{"compound": "hexagonal BHf₉Mo₄", "space_group": "P6₃/mmc", "system": "(21-31) surface plane", "method": "r2SCAN", "surface energy [J/m2]": 2.44}
{"compound": "tetragonal Ru₅YZr₄", "space_group": "P4/mmm", "system": "(110) surface plane", "method": "r2SCAN", "surface energy [J/m2]": 2.21}